Calculated properties

Q: What does PBE give for IrRhAl2 (P4/mmm)?
A: The DOS near EF (about ±0.2 eV) is 0.292 states/eV per atom and the Fermi velocity averaged over the Fermi surface is 4.422 10⁵ m/s.

Q: What does PBE+D3(BJ) give for TiPtSSe3 (P3m1)?
A: The DOS near EF (about ±0.2 eV) is 0.311 states/eV per atom.

Q: What does rev-vdW-DF2 give for Co3Pt2Ni3 (P4mm)?
A: The DOS near EF (about ±0.2 eV) is 1.202 states/eV per atom, the spin polarisation of the electronic states near the Fermi level is -58.22 % and the largest atomic spin magnetic moment is 1.766 μ_B.

Q: What does r2SCAN give for LaIn2 (Imma)?
A: The DOS near EF (about ±0.2 eV) is 0.709 states/eV per atom.

Task: estimate the r2SCAN result for CuAgInSn (P3m1) (biaxially strained by +3% in the (10-10) plane).
Answer: DOS near EF (about ±0.2 eV) 0.359 states/eV per atom and Fermi velocity averaged over the Fermi surface 9.719 10⁵ m/s

Task: estimate the LDA result for SrCaRuTaO6 (F-43m).
Answer: DOS near EF (about ±0.2 eV) 0.420 states/eV per atom, spin polarisation of the electronic states near the Fermi level -14.44 % and largest atomic spin magnetic moment 0.301 μ_B

Q: What does r2SCAN give for CoNi3Si4 (R3) (lattice fixed to that of PtNi3Si4)?
A: The DOS near EF (about ±0.2 eV) is 0.379 states/eV per atom.

Q: What does PBEsol give for PtZnSeTe (P4/mmm) (ε_[110] = +1.2%, uniaxial)?
A: The DOS near EF (about ±0.2 eV) is 0.337 states/eV per atom, the Fermi velocity averaged over the Fermi surface is 9.682 10⁵ m/s, the energy relative to the unstrained structure is 1.644 meV per atom and the uniaxial stress (tension positive) is 2.171 GPa.

Q: What does revPBE give for cobalt trifluoride (CoF3) (R-3c)?
A: The DOS near EF (about ±0.2 eV) is 0.804 states/eV per atom, the spin polarisation of the electronic states near the Fermi level is -53.71 % and the largest atomic spin magnetic moment is 1.895 μ_B.
Measurements on it find an ordered moment of 4.4 μB (rhombohedral VF3 type, for Co, neutron diffraction).

Q: What does PBE give for SnSi3 (P3m1) (lattice fixed to that of GeSi3)?
A: The DOS near EF (about ±0.2 eV) is 0.114 states/eV per atom.

Task: estimate the PBEsol result for Ag2CoSn (Pm).
Answer: DOS near EF (about ±0.2 eV) 0.779 states/eV per atom, spin polarisation of the electronic states near the Fermi level -54.01 % and largest atomic spin magnetic moment 1.392 μ_B

Task: estimate the r2SCAN result for IrPtSi2 (Pmc2_1) (lattice fixed to that of IrNiSi2).
Answer: DOS near EF (about ±0.2 eV) 0.179 states/eV per atom

Task: estimate the PBEsol result for L12 LaPd3 (Pm-3m) (-2% biaxial strain in the (001) plane) (remark: doubtful).
Answer: DOS near EF (about ±0.2 eV) 0.244 states/eV per atom

Task: estimate the r2SCAN result for CuAu3 (Pm-3m) (lattice fixed to that of LiAu3) (remark: doubtful).
Answer: DOS near EF (about ±0.2 eV) 0.248 states/eV per atom and Fermi velocity averaged over the Fermi surface 9.587 10⁵ m/s

Task: estimate the LDA (VWN) result for VSnSe4 (P-3m1) (biaxially strained by -3.6% in the (0001) plane) (remark: doubtful: the average over energy may be far from the value at the Fermi level itself, and can even change the other way).
Answer: DOS near EF (about ±0.2 eV) 0.412 states/eV per atom

Q: What does r2SCAN give for anti-CdI2-type tantalum hemicarbide?
A: The DOS near EF (about ±0.2 eV) is 0.219 states/eV per atom and the Fermi velocity averaged over the Fermi surface is 5.032 10⁵ m/s.

Q: What does PBEsol give for NbMoTiVSi4 (Pmm2) (biaxially strained by +1.2% in the (010) plane)?
A: The DOS near EF (about ±0.2 eV) is 0.571 states/eV per atom, the energy relative to the unstrained structure is 2.562 meV per atom and the average in-plane normal stress (+ tensile, − compressive) is 2.322 GPa.

Task: estimate the rev-vdW-DF2 result for InB3N4 (P-6m2).
Answer: DOS near EF (about ±0.2 eV) 0.080 states/eV per atom

Task: estimate the r2SCAN result for RhPtCuAl (F-43m).
Answer: DOS near EF (about ±0.2 eV) 0.591 states/eV per atom and Fermi velocity averaged over the Fermi surface 4.502 10⁵ m/s

Task: estimate the PBE result for Ti4SiPd (P-6m2) (remark: doubtful).
Answer: DOS near EF (about ±0.2 eV) 0.929 states/eV per atom

Q: What does rev-vdW-DF2 give for PdAu (R-3m) (remark: doubtful: the average over energy may be far from the value at the Fermi level itself, and can even change the other way)?
A: The DOS near EF (about ±0.2 eV) is 0.671 states/eV per atom.

Task: estimate the rev-vdW-DF2 result for copper(II) sulfide (CuS) (P6_3mc).
Answer: DOS near EF (about ±0.2 eV) 0.788 states/eV per atom, Fermi velocity averaged over the Fermi surface 4.273 10⁵ m/s and energy relative to the P63/mmc phase 31.93 meV per atom

Q: What does r2SCAN+rVV10 give for PbTiS3 (Pm-3m)?
A: The DOS near EF (about ±0.2 eV) is 0.219 states/eV per atom.

Q: What does r2SCAN+rVV10 give for Zn2SeTe (C2/m)?
A: The DOS near EF (about ±0.2 eV) is 0.238 states/eV per atom.